crystal	space group	case	functional	remark	result
single Zr adatom at an A step (with a square microfacet) of Cu(111)	-	-	transition-state theory on PBEsol with r²SCAN+rVV10's prefactor	the same calculation in r2SCAN+rVV10 missed its lab check on barriers; the adatom is metastable, as it's lower once it enters or rearranges the surface; only a scale, as the barrier is under 3 kT	Γ_hop per path on the terrace at 25 °C 2.6e+11 s⁻¹; Γ_hop per path on the terrace at 100 °C 3.7e+11 s⁻¹; Γ_hop per path on the terrace at 250 °C 5.7e+11 s⁻¹; Γ_hop per path on the terrace at 400 °C 7.3e+11 s⁻¹
carbon at the coincidence-lattice interface of iridium (111) with the nitrogen-terminated (111) face of TiN	-	one solute per 1.02 nm² of interface, lattice-matched at 16:13 surface cells with a 13.9° twist, mismatch strain of 0.8% and 0.8% taken up by TiN	r²SCAN	not checked against measurements; an idealized interface, with no sites tried inside the TiN	ΔE_seg for the lowest-energy segregation site, bulk Ir interstitial reference (negative = attractive) -2.02 eV
Q³ α-cristobalite SiO₂(101) surface (4.9 SiOH nm⁻²)	-	band of the bend of OH bonded to Hf (one mode per cell) at the reacting site after the step Hf-O-H* + ZnEt2 → Hf-O-ZnEt* + C2H6 (earlier: HfCl4 binds at O-H and loses Cl as HCl, then H2O replaces the grafted group's Cl with OH, releasing HCl (three times)), slab model with a cell area of 1.6 nm²	GGA-PBEsol	not checked against measurements; another conformer than in r2SCAN+rVV10; the product may have lower forms; less sure, as it couples to atoms that were held; rough, from few k-points	integrated IR absorption intensity per cell, summed over both in-plane polarisations 220 km/mol
trinickel silicide	Pm3̄m	W substituting for Si (WSi)	optB86b-vdW on r²SCAN geometries	not checked against measurements	dissolution energy of W with elemental bulk W and Si as reference states 1.53 eV
tetragonal STO	I4/mcm	Cd substituting for Ti (CdTi), spin state with total moment 1 μB for defect charge +1 and 0 μB for defect charge 0, metastable form of the defect at charge 0	r²SCAN	one charge would lose its carrier to a band; depends on the cell's size; may include a distortion of the host itself; such values missed their lab check	accepting-mode phonon energy ħΩ for charge state +1, along the +1/0 configuration coordinate 21 meV; Franck–Condon relaxation energy in charge state 0 after a vertical transition from charge state +1 1.01 eV; dimensionless Huang–Rhys coupling constant S for the defect relaxing in charge state 0 from its charge +1 geometry 30; accepting-mode phonon energy ħΩ for charge state 0, along the +1/0 configuration coordinate 26 meV; emission FWHM at 0 K for electron capture in charge state +1 0.53 eV
Al₄Sb₃As	P4̄3m	Be substituting for Al (BeAl), ordered structure, atoms exchanged with the bulk elements	HSE	not checked against measurements	defect formation energy with E_F halfway between the VBM and CBM 0.75 eV; ground-state defect charge for E_F − E_V = E_g/2 -1 e; defect formation energy at the valence band maximum (q = -1) 1.47 eV
anatase TiO₂(001) hydroxylated to 4.7 terminal OH groups/nm²	-	N atom (in C7H18NSi, which has no bond to the surface; bonded to H, 2 C and Si; donating an H bond to O) of reacted trimethyl(pyrrolidino)silane (turned into C7H18NSi (with H from the slab, with no bond to the surface)), coverage 0.78 × 10¹⁴ cm⁻²	HSE06 ΔSCF on r²SCAN+rVV10 geometries	its lab check passed, but had no case like this; the real surface's full reconstruction is left out; other products may be lower	N 1s binding energy (referenced to the vacuum level of the adsorbate-free surface, calibrated to one measured line) 406.45 eV
otherwise Cl-covered Ge(001) with a (2×1) reconstruction	-	reaction H2O(g) → OH* + H* (dissociative adsorption) at the two atoms of one dimer (bare Ge and bare Ge), 2.56 nm² simulation cell	HSE06-D3(BJ)//r²SCAN+rVV10	r2SCAN+rVV10 missed its lab check on barriers	activation barrier relative to the adsorbed state 1.29 eV; relative energy of the transition state (zero = separated reactants) 0.19 eV; ΔE‡_rev 1.46 eV
cuprite copper(I) oxide	-	vacancy-Na pair (VCu–NaCu), most stable geometry for each charge state	r²SCAN	not checked against measurements	lowest diagonal component of the elastic dipole tensor in its principal axes, for charge state -1 and a Fermi level at the valence band edge (positive if it swells the crystal) -8.9 eV; elastic dipole P_mid (intermediate eigenvalue, positive for outward expansion of the crystal), charge -1, E_F = VBM -6.1 eV; highest principal component of the elastic dipole tensor, P_max (charge state -1, Fermi level at the valence band maximum, positive for expansion of the host) -5.4 eV
amorphous InGaO_x (In/Ga = 2/1)	-	O atom (of a hydroxyl; neighbours Ga at 1.92 Å (which has 4 O), Ga at 2.17 Å (5 O), In at 2.37 Å (6 O); H at 0.994 Å; 0.99 Å from the defect) at interstitial H (charge +1; as a hydroxyl; nearest metals Ga at 2.2 Å, Ga at 2.5 Å, In at 2.7 Å, In at 2.8 Å and Ga at 2.8 Å)	LAK ΔSCF on r²SCAN geometries	a learned potential made the glass; without the cell's charged background, about 0.2 eV higher per unit of positive charge	O 1s core-level shift (CLS) from the mean O binding energy in the pristine film 1.77 eV
an extra Sn atom in amorphous ZrO2	-	mean over cells' lowest sites	HSE06 on r²SCAN geometries	not checked against measurements; a learned potential made the glass; this method may prefer other sites	transition level (4+/2+) above E_v 3.01 eV
reactant complex of the gas-phase reaction Mo(N(CH3)2)4 + cyclo[NHSiH2NHSiH2] → Mo(cyclo[NSiH2NHSiH2])(N(CH3)2)3 + HN(CH3)2	-	singlet; second reactant: a molecular model of a silazane ring of two Si; surface modeled: silicon nitride	r²SCAN-D4//ωB97X-D3(BJ) (ωB97X-V for some structures)	not checked against measurements; a structure keeps a stray imaginary mode	ΔH(298 K) relative to separated reactants -32.9 kJ/mol